{"formula": "TiN(111) with NH adsorbed at 100% of the lattice positions that the next N atoms would occupy", "case": "surface Ti atom (bonded to 5 N, and to O of the adsorbate; 1.1 Å below the adsorbate-free surface's top heavy atom; one of 3 alike) beside reacted CO2 (turned into CHNO2 (with NH from the slab, on Ti)), adsorbed at an areal density of 1.08/nm²", "xc": "r²SCAN ΔSCF on r²SCAN+rVV10 geometries", "remark": "its lab check passed, but had no case like this; an idealized termination; its calibration, in a metal, may not carry over; other products may be lower", "core-level Ti 2p3/2 binding energy (from the Fermi level, calibrated to one measured line) [eV]": 454.88}
{"formula": "bare Ti(0001) surface", "case": "surface Ti atom (bonded to 9 Ti, and to O of the adsorbate; level with the adsorbate-free surface's top heavy atom; one of 3 alike) beside reacted acetic acid (split into C2H3O (on Ti) and OH (on Ti)), adsorbed at an areal density of 0.84/nm²", "xc": "r²SCAN ΔSCF on r²SCAN+rVV10 geometries", "remark": "its lab check passed, but had no case like this; other products may be lower", "core-level Ti 2p3/2 binding energy (from the Fermi level, calibrated to one measured line) [eV]": 453.81, "core-level Ti 2p3/2 binding-energy shift (relative to the substrate's own line) [eV]": 0.09, "initial-state part of the Ti 2p3/2 shift (relative to the substrate's own line) [eV]": 0.23, "final-state (screening) part of the Ti 2p3/2 shift (relative to the substrate's own line) [eV]": -0.14}